Within HSE12s, the W2Zr2C3(11-20) surface (R-3m) (4.7 Å film) (remark: doubtful: it includes the strain energy of another functional's geometry) is found to have a surface energy of 3.33 J/m2.